Simulation summary

Within r2SCAN, Cd₆SSeTe₈Zn₄ (P1, No. 1) is found to have an electron effective mass m* of 0.10 m_0.
Within PBEsol, Mg₂Ni₃O₈ (C2/m, No. 12) is found to have a theoretical electronic band gap of 0.65 eV.